Calculated properties

TaRu (P4/mmm)
functional: PET-OMat-S (machine-learned potential)
lowest Γ-point phonon frequency excluding acoustic modes (imaginary reported as negative): 142.2 1/cm